Calculated properties

In the lab, Zn2SiO4 (willemite, R-3) shows a Debye temperature of 815 K (298 K, calorimetric, effective value from room-temperature heat capacity). We ran r2SCAN meta-GGA on Zn2SiO4 [Pbca] and found that its bulk over shear modulus is 2.67, its longitudinal sound speed is 6.28 km/s, its transverse sound speed is 3.14 km/s, its mean sound speed is 3.52 km/s, its Debye temperature is 464 K and its minimum lattice thermal conductivity is 1.4 W/(m K).

We ran r2SCAN meta-GGA on ScRu₄Sn₃ [I4/mmm] and found that its reflectance (450 nm) is 43 %, its reflectance (550 nm) is 48 %, its reflectance (633 nm) is 48 % and its reflectance (650 nm) is 48 %.

We ran r2SCAN meta-GGA on Sr2Pd6SnAs [R-3m] and found that its field gradient Vzz (Sr) is -0.86 ×10²¹ V/m², its field gradient's asymmetry (Sr) is 0.00, its quadrupole coupling size (Sr) is 6.32 MHz, its highest NQR line (Sr) is 1.05 MHz, its field gradient Vzz (Sn) is -25.6 ×10²¹ V/m² and its field gradient's asymmetry (Sn) is 0.00.

We ran r2SCAN+rVV10 shifted to the HSE06 gap on KLiHg₂Cl₆ [R3̄] and found that its refractive index at long wavelengths is 1.79, its electronic permittivity is 3.20, its refractive index at 589 nm is 1.83, its birefringence at long wavelengths is 0.048, its birefringence at 589 nm is 0.057 and its Abbe number is 26.

When Y5Rh4Zn [P4/mmm] is calculated with r2SCAN meta-GGA, the volume is 20.4 Å³ per atom.

We ran r2SCAN meta-GGA on Sc₄Ti₂C₃S₃ [C2/c] and found that its energy of formation is -1.48 eV per atom.

When RbZnP [P6̄m2] is calculated with r2SCAN+rVV10 shifted to the HSE06 gap, the refractive index at long wavelengths is 2.59, the electronic permittivity is 6.73, the refractive index at 589 nm is 2.94, the birefringence at long wavelengths is 0.594, the birefringence at 589 nm is 0.865 and the onset of direct absorption at 1 per μm is 1.59 eV.

We ran r2SCAN meta-GGA on Tm2Cr2C3 [C2/m] and found that its field gradient Vzz (Cr) is 1.64 ×10²¹ V/m², its field gradient's asymmetry (Cr) is 0.61, its quadrupole coupling size (Cr) is 5.95 MHz and its highest NQR line (Cr) is 3.16 MHz.

We ran r2SCAN+U on AgCu₃Co₄O₁₂ [Im3̄] and found that its states at the Fermi level is 0.53 per eV per atom.

We ran r2SCAN meta-GGA on TlAgPuS₃ [Cmcm] and found that its energy above hull is 0.0 meV/atom, its cohesive energy is 3.96 eV/atom, its density is 7.24 g/cm³ and its formation energy with spin-orbit coupling is -1.095 eV/atom.

We ran r2SCAN meta-GGA on RbPdRhF₆ [Imma] and found that its calculated least direct gap is 1.48 eV.

When Zr₂CoSi₂ [C2/m] is calculated with r2SCAN meta-GGA, the shear modulus is 106 GPa, the Young's modulus is 261 GPa, the Poisson ratio is 0.23, the density is 6.18 g/cm³, the hydrostatic bulk modulus is 160 GPa and the universal anisotropy index is 0.15.

We ran r2SCAN meta-GGA on LaMn₆Ge₆ [Amm2] and found that its volume is 16.6 Å³ per atom.

We ran r2SCAN meta-GGA on YCuZn [P-62m] and found that its wavelength (dip in reflectance) is 630 nm and its reflectance (dip in reflectance) is 47 %.

We ran r2SCAN meta-GGA on CaZn₃F₈ [Cm] and found that its gap slope with pressure is 17.1 meV/GPa, its calculated gap slope with log volume is -1.35 eV, its calculated least direct gap slope with log volume is -2.18 eV and its hydrostatic bulk modulus is 79.1 GPa.

We ran r2SCAN+rVV10 on C₁₁H₈BrN₃O₃ [P2₁] and found that its mean Bader basin volume (C) is 9.3 Å³, its mean Bader basin volume (H) is 5.2 Å³, its mean Bader basin volume (O) is 15.9 Å³, its mean Bader basin volume (N) is 15.4 Å³ and its mean Bader basin volume (Br) is 36.4 Å³.